First-principles data

Within r2SCAN, the recoil ejection of AlF from the surface of F-modified Al(110) (1.1 F nm⁻² added to the bare surface) (center-of-mass impulse on AlF along the outward normal, with its Al atom 1.68 Å below the highest atom and 7 Al-Al bonds to the substrate, cell area 0.90 nm², T = 0 K) is found to have a pre-kick average length of its Al-Al surface bonds of 2.84 Å, a d(Al-F) within the group, prior to the kick of 1.68 Å, a summed Bader atomic charges of the moiety before the momentum kick of -0.01 e, a q$_{Bader}$ of the kicked Al (before the kick) of 0.88 e and a mean Bader charge ⟨q_Al⟩ of its bonding partners before the recoil of 0.03 e.